Calculated properties

PBEsol predicts that BaCaAg$_{2}$SeTeF$_{2}$ (Imm2) has an energy relative to the composition-weighted average of Ba$_{2}$Ag$_{2}$SeTeF$_{2}$ and Ca$_{2}$Ag$_{2}$SeTeF$_{2}$ in their P4mm forms of 15.16 meV atom⁻¹.